Computed values

- monoclinic Al2TaTi (space group P2/m): DFT (PBE) unit-cell parameter a 5.033 Å, lattice constant b 2.862 Å, c 5.090 Å
- tetragonal FeMnGe4 (100) (space group I422), d_slab = 8.9 Å: DFT (PBE) E_surf 1.4 J m⁻²
- GaAl3As3Sb (space group Cm): DFT-LDA unit-cell parameter a 13.49 Å, lattice constant b 4.071 Å, c 7.046 Å, ρ_calc 4.335 g/cm3, average nearest-neighbor distance 2.458 Å, β angle of the conventional unit cell 100.1 °
- hexagonal TiSiC2 (space group P63mc), neutral C monovacancy (next to 3 Si and 1 Ti), 32 atoms/cell: DFT (PBE) mean outward NN displacement Δr around the defect -0.040 Å, largest host-atom relaxation distance 0.288 Å